Calculated properties

formula & symmetry & system & functional & remark & result & experimental value \\
\hline
ordered Ta0.25Nb0.75As0.25P0.75 & Cm & - & PBEsol & - & computed band gap 0.00 eV & - \\
C56H62Si2 & P-1 & - & SCAN+rVV10 & doubtful: it includes the strain energy of another functional's geometry & formation energy -0.08 eV per atom & - \\
CuCd5 & Cmmm & at 8 GPa & MS-B86bl & - & density of states within about 0.2 eV of the Fermi level 0.318 states/eV per atom & - \\
InFe4Ti3 & P4/mmm & - & mBEEF & doubtful: it includes the strain energy of another functional's geometry & formation energy -0.24 eV per atom & - \\
ordered Hf0.25Ti0.75Si & Pmmm & -2% uniaxial strain along [100] & PBEsol & - & volume 14.8 Å³ per atom & - \\
D019 Ti3In & P63/mmc & -0.5% uniaxial strain along [1-100] & r²SCAN & - & lattice constant a 5.884 Å; lattice constant c 4.778 Å; density 5.969 g/cm³; mean distance to the nearest neighbour 2.924 Å; shortest distance from In to its first shell of neighbours 2.938 Å; longest distance from In to its first shell of neighbours 2.958 Å & unstrained Ti3In (Ni3Sn type, P63/mmc): a = 5.85 Å \\
ordered Cd0.25Zn0.75Se & I-42m & - & PBEsol & - & shear modulus (Hill average) 24.46 GPa; Young's modulus (Hill average) 64.84 GPa; elastic constant C11 82.29 GPa; elastic constant C12 52.10 GPa; elastic constant C13 51.90 GPa & - \\
AlPd3Ag5 & Imm2 & -2.4% biaxial strain in the (010) plane & r²SCAN & - & longest distance from Al to its first shell of neighbours 3.044 Å; strain normal to the (010) plane 3.705 % & - \\
Co6TaZrSc4 & I4/mmm & - & PBEsol & - & formation energy -0.33 eV per atom & - \\
Sc2S2Se & R3m & - & vdW-DF & - & volume 24.0 Å³ per atom & - \\
BiAs7O12 & P1 & - & optPBE-vdW & - & computed smallest direct gap 2.607 eV & - \\
In3S4 & R-3m & - & rev-vdW-DF2 & - & formation energy -0.63 eV per atom & - \\
HgCu2SiS3Se & Cm & - & r²SCAN & - & elastic Debye temperature 281.8 K & - \\
BiK3As6Se12 & P-3 & - & vdW-DF-cx & - & computed band gap 1.43 eV & - \\
CoRu2Ta & Pmm2 & - & r²SCAN & - & computed band gap 0.00 eV & - \\
NiRh2Ru7 & P3m1 & - & MACE-MPA-0 (machine-learned potential) & - & elastic constant C44 139.7 GPa; Poisson's ratio (Hill average) 0.266; longitudinal speed of sound in a polycrystal 6.751 km/s; transverse speed of sound in a polycrystal 3.811 km/s; elastic Debye temperature 527.9 K & - \\
InBiSe2 & C2/m & - & r²SCAN & - & lattice constant a 17.55 Å; lattice constant b 4.138 Å; lattice constant c 6.808 Å; density 6.474 g/cm³; mean distance to the nearest neighbour 2.755 Å; β of the conventional cell 91.75 ° & - \\
rock-salt zinc sulfide & Fm-3m & -2.4% biaxial strain in the (001) plane, other dimensions held & r2SCAN+D3(BJ) & - & computed band gap 0.00 eV & unstrained ZnS (sphalerite, F-43m): band gap = 3.6 eV \\
Pd5MnIn4 & P4/mmm & - & r²SCAN & not the ground state & net magnetic moment 0.44 μB per atom & - \\
LiTaPt2 & P4/mmm & - & PBEsol & doubtful & lattice constant c 6.916 Å & - \\
wurtzite-derived Mg2SbN3 & Cmc21 & - & PBEsol & - & shear modulus (Hill average) 58.32 GPa; Young's modulus (Hill average) 150.8 GPa; Poisson's ratio (Hill average) 0.293; longitudinal speed of sound in a polycrystal 6.779 km/s; transverse speed of sound in a polycrystal 3.668 km/s & - \\
Pd8Rh & I4/mmm & - & r²SCAN & - & lattice constant a 8.278 Å; lattice constant c 3.899 Å; density 11.86 g/cm³; mean distance to the nearest neighbour 2.743 Å; shortest distance from Pd to its first shell of neighbours 2.738 Å; longest distance from Pd to its first shell of neighbours 2.785 Å & - \\
alpha-ThSi2-type lanthanum disilicide & - & - & LDA & - & density of states within about 0.2 eV of the Fermi level 0.520 states/eV per atom & - \\
CuPt3Ge6 & R-3m & - & PBEsol & - & volume 17.4 Å³ per atom & - \\
Pd5Cu & R32 & - & r²SCAN & - & density of states within about 0.2 eV of the Fermi level 1.810 states/eV per atom & - \\
ordered AlSb0.5As0.5 & R-3m & - & PBE0 & - & computed smallest direct gap 1.851 eV & - \\
NbVN & P4/nmm & - & MACE-MPA-0 (machine-learned potential) & - & formation energy -0.82 eV per atom & - \\
ordered Ta0.25Nb0.75AsSe & C2 & at 2.5 GPa & MACE-MPA-0 (machine-learned potential) & - & volume 18.5 Å³ per atom & - \\
fluorite-type tin dioxide & - & - & TM & - & computed band gap 0.41 eV & SnO2 (P42/mnm): band gap = 3.6 eV (n-type) \\
Pt2NiZn & Pmmm & spins ferromagnetic & r²SCAN & - & lattice constant a 2.800 Å; lattice constant b 3.531 Å; lattice constant c 5.552 Å; density 15.55 g/cm³; mean distance to the nearest neighbour 2.640 Å & - \\
CdMg7O8 & P3m1 & - & PBEsol & - & volume 12.4 Å³ per atom & - \\
wolframite-type zinc tungstate & - & - & N12 & - & formation energy -1.91 eV per atom & formation enthalpy = -293 kcal/mol, or -2.12 eV/atom (298 K) \\